L10 TiAl(101) / 2.9 O atoms per nm² / L10 TiAl(101) junction, layers listed bottom to top, parallel close-packed rows, the two electrodes aligned / LDA + Landauer transport (remark: the same calculation in r2SCAN missed its lab check on sharp joins of pure metals; an idealized interface; its magnetic state is unsure) / RA product 1.69 fΩ m² / mean electron reflectance 59.5 % / G/A (Landauer) 0.3529 ×10¹⁵ S/m²
Σ97 (5 5 12)[1-10] symmetric tilt grain boundary in bcc Ta / LAK + Landauer transport (remark: the same calculation in r2SCAN missed its lab check; may depend on the cell's size) / RA product 0.698 fΩ m² / mean electron reflectance 53.5 % / G/A (Landauer) 0.7675 ×10¹⁵ S/m²
bcc molybdenum (001) junction containing 6.7 fluorine atoms per square nanometre at the interface, bottom-to-top order, close-packed directions parallel / LAK + Landauer transport (remark: the same calculation in r2SCAN missed its lab check on sharp joins of pure metals; an idealized interface) / RA product 1.29 fΩ m² / mean electron reflectance 60.8 % / G/A (Landauer) 0.4729 ×10¹⁵ S/m²
[1$\bar{1}$0]-tilt symmetric (1 1 12) grain boundary in WSi$_2$ (C11b structure) / LAK + Landauer transport (remark: the same calculation in r2SCAN missed its lab check on pure metals' clean boundaries; sensitive to the cell, as the crystal has few channels) / RA product 13.6 fΩ m² / mean electron reflectance 65.2 % / G/A (Landauer) 0.04795 ×10¹⁵ S/m²
the hcp Ru(0001) / 7 atomic planes of N-terminated rock-salt TaN(111) / hcp Ru(0001) junction, listed from the bottom up, matched at 4:3:4 surface cells, strained by up to 0.3%, each crystal's close-packed rows turned from the last one's by 30° then 30° / r2SCAN + Landauer transport (remark: this method missed its lab check on sharp joins of pure metals; an idealized interface; a form of nearly equal energy has another resistance; sensitive to the Fermi level; a layer is distorted or partly rebuilt) / RA product 49.3 fΩ m² / mean electron reflectance 98.8 % / G/A (Landauer) 0.02004 ×10¹⁵ S/m²
bcc Mo(001) / Cu-terminated θ-CuAl2(001) junction, bottom-up sequence, lattice matching 4:1 (surface cells), largest strain 2.5%, in-plane rotation of close-packed rows 45° per successive crystal / r2SCAN + Landauer transport (remark: this method missed its lab check on sharp joins of pure metals; an idealized interface; a layer is distorted or partly rebuilt; it has moments that may be an artifact; a lower structure may exist) / RA product 3.91 fΩ m² / mean reflection coefficient for electrons arriving from the bottom Mo layer 83.8 % / average reflection probability of electrons arriving from the overlying CuAl$_2$ 80.2 % / G/A (Landauer) 0.2097 ×10¹⁵ S/m²
(11$\bar{2}$5)[1$\bar{1}$00] symmetric tilt grain boundary of hcp Zr / r2SCAN + Landauer transport (remark: this method missed its lab check; may depend on the cell's size; the boundary changed form in its last relaxation) / RA product 3.48 fΩ m² / mean electron reflectance 66.5 % / G/A (Landauer) 0.1910 ×10¹⁵ S/m²